adsorbed HCO on Mo(321) (cyclopentadienyl precoverage 2.4 nm⁻²), lateral cell area: 1.67 nm²
functional: rev-vdW-DF2
remark: the layer rearranges into a lower form than its reference
nearest surface Mo distance from adsorbate C: 2.09 Å
nearest surface Mo distance from adsorbate O: 2.11 Å
C-H bond length of the adsorbed species: 1.11 Å
C-O bond length of the adsorbed species: 1.42 Å